Calculated properties

Fe2NiB3 (space group R32, no. 155), at the lattice parameters of Fe2RuB3 by DFT (LDA) -> electronic DOS in a window of about ±0.2 eV centered on the Fermi energy 0.776 states/eV per atom, spin polarization ratio near the Fermi energy -28.86 %, highest spin magnetic moment among all atomic sites 0.469 μB
Ba2Ag4CuGe3 (space group P-4m2) by DFT (r2SCAN) -> electronic DOS in a window of about ±0.2 eV centered on the Fermi energy 0.405 states/eV per atom
Hf2IrRhPd2Ga2 (space group P-4m2) by DFT (LDA) -> electronic DOS in a window of about ±0.2 eV centered on the Fermi energy 0.595 states/eV per atom
Cd2LaNi (space group Cmcm, no. 63), ε_[010] = +0.75%, uniaxial by DFT (r2SCAN) -> electronic DOS in a window of about ±0.2 eV centered on the Fermi energy 0.457 states/eV per atom, strain energy per atom 0.231 meV per atom, uniaxial stress (tension positive) 0.683 GPa
RhPt2Cu4Ni (space group I4/mmm), -0.5% biaxial strain in the (001) plane by DFT (r2SCAN) -> electronic DOS in a window of about ±0.2 eV centered on the Fermi energy 1.278 states/eV per atom, strain energy per atom 0.277 meV per atom, mean biaxial stress (tension positive) -0.825 GPa
Ba2IrPtSe6 (space group Fm-3m), at 6 GPa by hybrid DFT (HSE06) -> electronic DOS in a window of about ±0.2 eV centered on the Fermi energy 0.687 states/eV per atom
YB6 (space group Pm-3m), +1% uniaxial strain along [111] by hybrid DFT (HSE06) -> electronic DOS in a window of about ±0.2 eV centered on the Fermi energy 0.105 states/eV per atom
HfNiAgAl (space group F-43m, no. 216), at the lattice parameters of TiNiAgAl by DFT-PBEsol -> electronic DOS in a window of about ±0.2 eV centered on the Fermi energy 0.378 states/eV per atom, Fermi velocity averaged over the Fermi surface 3.073 10⁵ m/s, highest spin magnetic moment among all atomic sites 0.000 μB
PdTa2Ge2 (space group C2/m) by DFT (r2SCAN) -> electronic DOS in a window of about ±0.2 eV centered on the Fermi energy 0.208 states/eV per atom
Nb4ZrC4 (space group I4/m, no. 87) by revTPSS -> electronic DOS in a window of about ±0.2 eV centered on the Fermi energy 0.460 states/eV per atom
Ni3CuInBi (space group P3m1) by TM -> electronic DOS in a window of about ±0.2 eV centered on the Fermi energy 0.483 states/eV per atom
Au2Cu3NiSn2 (space group Amm2, no. 38) by DFT-PBEsol -> electronic DOS in a window of about ±0.2 eV centered on the Fermi energy 0.405 states/eV per atom, isotropic shear modulus μ (Hill approximation) 26.66 GPa, E_VRH 74.93 GPa, ν_VRH 0.405, v_L (polycrystal) 3.746 km s⁻¹, polycrystalline shear wave velocity 1.496 km s⁻¹
ZrPt2In5 (space group I4/mmm) by WC -> electronic DOS in a window of about ±0.2 eV centered on the Fermi energy 0.308 states/eV per atom
Ba2CuPd3Zn4 (space group C222, no. 21), ε_[100] = +1%, uniaxial by hybrid DFT (HSE06) -> electronic DOS in a window of about ±0.2 eV centered on the Fermi energy 0.365 states/eV per atom, strain energy per atom 0.264 meV per atom, uniaxial stress (tension positive) 0.360 GPa
Y8ON (space group C2, no. 5), biaxially strained by +1.5% in the (010) plane by DFT-PBEsol -> electronic DOS in a window of about ±0.2 eV centered on the Fermi energy 1.255 states/eV per atom, strain energy per atom 2.286 meV per atom, mean biaxial stress (tension positive) 0.839 GPa
Fe7Ni (space group I4/mmm, no. 139) by PBEsol+SOC -> electronic DOS in a window of about ±0.2 eV centered on the Fermi energy 1.155 states/eV per atom, highest spin magnetic moment among all atomic sites 2.440 μB, largest single-atom μ_orb (magnitude) 0.056 μB
La2RhPt3Sn4 (space group P-4m2, no. 115) by BEEF-vdW (remark: doubtful) -> electronic DOS in a window of about ±0.2 eV centered on the Fermi energy 0.656 states/eV per atom
LaYMn2CSi2 (space group Cm, no. 8) by HSE12 -> electronic DOS in a window of about ±0.2 eV centered on the Fermi energy 0.258 states/eV per atom
NbAu5 (space group Cmmm), +2% biaxial strain in the (001) plane by DFT-PBEsol -> electronic DOS in a window of about ±0.2 eV centered on the Fermi energy 0.835 states/eV per atom, strain energy per atom 3.670 meV per atom, mean biaxial stress (tension positive) 1.815 GPa
FePd2Ni (space group P2/m, no. 10) by r²SCAN+SOC -> electronic DOS in a window of about ±0.2 eV centered on the Fermi energy 0.737 states/eV per atom, highest spin magnetic moment among all atomic sites 3.280 μB, largest single-atom μ_orb (magnitude) 0.053 μB
Ti2Au3 (space group Cmcm, no. 63) by optB88-vdW -> electronic DOS in a window of about ±0.2 eV centered on the Fermi energy 0.676 states/eV per atom, spin polarization ratio near the Fermi energy 26.69 %, highest spin magnetic moment among all atomic sites 0.660 μB
Ti4FePd3 (space group P4/mmm, no. 123) by DFT-PBEsol -> electronic DOS in a window of about ±0.2 eV centered on the Fermi energy 0.997 states/eV per atom
copper (Cu) (space group Fm-3m, no. 225) by WC -> electronic DOS in a window of about ±0.2 eV centered on the Fermi energy 0.298 states/eV per atom, Fermi velocity averaged over the Fermi surface 10.96 10⁵ m/s
NbRu2Al6 (space group Fmmm) by mBEEF -> electronic DOS in a window of about ±0.2 eV centered on the Fermi energy 0.463 states/eV per atom, spin polarization ratio near the Fermi energy -3.67 %, highest spin magnetic moment among all atomic sites 0.982 μB
Ni3Ag (space group I4/mmm, no. 139) by DFT-PBEsol -> electronic DOS in a window of about ±0.2 eV centered on the Fermi energy 1.411 states/eV per atom, spin polarization ratio near the Fermi energy -72.80 %, highest spin magnetic moment among all atomic sites 0.534 μB
CrAl5 (space group P-62m) by DFT-PBEsol -> electronic DOS in a window of about ±0.2 eV centered on the Fermi energy 0.770 states/eV per atom, spin polarization ratio near the Fermi energy -82.56 %, highest spin magnetic moment among all atomic sites 1.185 μB
Ti2VSe6 (space group C2/m, no. 12), at the lattice parameters of Mo2VSe6 by rev-vdW-DF2 (remark: doubtful: a missing or small moment may come from starting with too little spin, or none) -> electronic DOS in a window of about ±0.2 eV centered on the Fermi energy 0.614 states/eV per atom
Nb8Cd (space group I4/mmm, no. 139) by DFT (LDA) -> electronic DOS in a window of about ±0.2 eV centered on the Fermi energy 1.036 states/eV per atom
CoNi3Al4 (space group Pmmm, no. 47), biaxially strained by -1% in the (100) plane by LAK -> electronic DOS in a window of about ±0.2 eV centered on the Fermi energy 0.505 states/eV per atom
Y2Co2CAl2 (space group C2/m), on the lattice of Y2Co2CSn2 by DFT-PBEsol -> electronic DOS in a window of about ±0.2 eV centered on the Fermi energy 0.574 states/eV per atom
CoPd4Ni2Au (space group P4mm, no. 99) by DFT-PBEsol -> electronic DOS in a window of about ±0.2 eV centered on the Fermi energy 1.236 states/eV per atom, spin polarization ratio near the Fermi energy -70.39 %, highest spin magnetic moment among all atomic sites 2.020 μB
HfTa (space group Pm-3m, no. 221), biaxially strained by -2.25% in the (001) plane by DFT (LDA) -> electronic DOS in a window of about ±0.2 eV centered on the Fermi energy 1.735 states/eV per atom, Fermi velocity averaged over the Fermi surface 4.521 10⁵ m/s, mean biaxial stress (tension positive) -1.873 GPa